Simulation summary

We ran optB88-vdW on NbWS2Se2 (P-6m2) and found that its density of states N(E) averaged over approximately EF ± 0.4 eV is 0.400 states/eV per atom. We ran GGA-PBE on AuBe5-type ZrNi5 (F-43m) (remark: doubtful) and found that its density of states N(E) averaged over approximately EF ± 0.4 eV is 1.135 states/eV per atom and its electron spin polarization in an energy window around EF is -19.45 %. We ran GGA-PBEsol on Ti3MoSi4 (Pmmm) (with -1.5% equibiaxial strain parallel to (010) in the ordered crystal's frame) and found that its density of states N(E) averaged over approximately EF ± 0.4 eV is 0.608 states/eV per atom. We ran GGA-PBEsol on GeSi3 (R-3) and found that its density of states N(E) averaged over approximately EF ± 0.4 eV is 0.139 states/eV per atom. We ran BLYP on substitutional Se on the Sb site (next to 1 Ga and 3 In) in InGa2AsSb2 (P3m1) (sublattice concentration 1/8) and found that its density of states N(E) averaged over approximately EF ± 0.4 eV is 0.110 states/eV per atom. We ran TPSS on substitutional Sn on the Sb site in SrCuSb (P6_3/mmc) (sublattice concentration 1/8) and found that its density of states N(E) averaged over approximately EF ± 0.4 eV is 0.154 states/eV per atom. When Pt3Li2 (C2/m) is calculated with optB88-vdW (remark: doubtful), the density of states N(E) averaged over approximately EF ± 0.4 eV is 0.445 states/eV per atom. We ran r²SCAN on CaRuO3 (calcium ruthenium trioxide) (Pnma) and found that its density of states N(E) averaged over approximately EF ± 0.4 eV is 0.323 states/eV per atom, its electron spin polarization in an energy window around EF is -93.29 % and its highest spin magnetic moment among all atomic sites is 1.135 μB.